Computed values

Crystal, Symmetry, Case, Method, Remark, Strain energy per atom [meV per atom], Average in-plane stress (tensile positive) [GPa]
FeCo2AlC, P4/mmm, +1% biaxial strain in the (100) plane, HSE06, doubtful: the reference from which the result counts may be unsound, -28.46, 0.944
NaLi₂BiBr₆, No. 148, (0001) in-plane biaxial strain of +1.5%, r2SCAN, -, 1.593, 0.569